[Cu(C2H3O2)(H2O)](aq), linear, singlet, ligand bound by 1 carboxyl O; ligand, in any protonation state: acetate | B3LYP-D4/C-PCM with no outer waters | Cu–O(carboxyl) bond length 1.873 Å | Cu–O(water) bond distance 1.923 Å
[Cu(C7H3NO4)(H2O)]⁻(aq), distorted T-shaped, singlet, ligand bound by 1 carboxyl O and 1 ring N; ligand, in any protonation state: dipicolinate | B3LYP-D4/C-PCM with no outer waters | Cu–O(carboxyl) bond length 1.961 Å | bond distance between the copper centre and the N donor in the ligand ring 2.201 Å | Cu–O(water) bond distance 1.964 Å